Crystal  Space group  System  Theory  Remark  Result
diamond cubic Si  Fd-3m  O on Si's site, charge +1, C2v symmetry  RPBE at r2SCAN's lattice  -  mean O–Si distance over 2 neighbors of the defect O atom in a 64-site cell with one k-point 1.739 angstrom
bare Cr2O3(01-12)  -  reaction Cr* + 3 Hacac(g) → Cr vacancy holding 3 H + Cr(acac)3(g) at a top Cr atom (originally bonded to 5 O), 1.32 nm² cell  rev-vdW-DF2//r2SCAN+rVV10  r2SCAN+rVV10 missed its lab check on which materials etch  energy change of the overall reaction per etched atom -1.86 eV